DFT results

- gaseous CoH(chd)⁺, doublet, rearranged, cation of: (1,3-cyclohexadiene)hydridocobalt: ωB97X-D3(BJ) energy of zero-point vibrations 3.699 eV
- gaseous TaF5(thf)⁻, doublet, anion of: pentafluoro(tetrahydrofuran)tantalum: ωB97X-D3(BJ) energy of zero-point vibrations 3.521 eV
- gaseous GeH2(OH2)⁻, doublet, in loosely held pieces, anion of: aquadihydridogermanium: ωB97X-D3(BJ) energy of zero-point vibrations 0.942 eV, smallest harmonic wavenumber 91 cm⁻¹, maximum harmonic vibrational wavenumber 3801 cm⁻¹
- gaseous Ru(CO)4(N2)⁺, doublet, cation of: tetracarbonyl(dinitrogen)ruthenium: ωB97X-D3(BJ) energy of zero-point vibrations 1.111 eV